We ran r²SCAN on Cu2Se2SiTe2Zn (C2, No. 5) and found that its E-modulus is 75 GPa.